Simulation summary

With LDA, we obtain for W at the As position (WAs) in Cu3AsS2Se2 in Fmm2 (sublattice concentration 1/4) (remark: doubtful: it includes the strain energy of another functional's geometry) a substitution energy E_sub of -0.3 eV.
With HISS, we obtain for the (0 1 0) face of beryllium zinc sulfide BeZnS2 in Cm (5.4 Å thick film) a computed energy gap of 3.9 eV.
With PET-OMat-S (machine-learned potential), we obtain for the (0 1 0) face of Mn-Rh-Pt compound MnRh3Pt in P21/m (7.6 Å thick film) (remark: not the ground state) an E_surf of 2.3 J m-2.
With r²SCAN+rVV10, we obtain for the (1 1 0) face of zirconium nickel gallium antimonide Zr2Ni2GaSb in I-42d (6.3 Å thick film) a workfunction of 4.0 eV.
Calculations on Cl at the S position (ClS) (site 2 of 2) in GaIn5Se4S2 in P3m1 (sublattice concentration 1/6) with r²SCAN+D4 (remark: doubtful) yield a total magnetic moment per cell of 0.375 μ_B and a maximum spin magnetic moment on a single atom of 0.028 μ_B.
With OFR2, we obtain for Ga at the In position (GaIn) in Cu-In-Sn compound CuInSn2 in P4/mmm (doped with 12.5% gallium) (remark: doubtful: the k-mesh, or the interpolation on it, may be too coarse) a near-Fermi-level density of states (DOS, window half-width ≈ 0.4 eV) of 0.388 states/eV per atom.
With HSE12s+SOC, we obtain for neutral Ca on the Al site (CaAl) in Ca-Rh-Al compound Ca2RhAl3 in R-3m (simulation box of 24 atoms) a near-Fermi-level density of states (DOS, window half-width ≈ 0.4 eV) of 0.413 states/eV per atom.
With HSE06, we obtain for Ag at the Sn position (AgSn) in SnGeBi2Se5 in Cm (sublattice concentration 1/4) a computed E_gap (HOMO-LUMO) of 0.000 eV.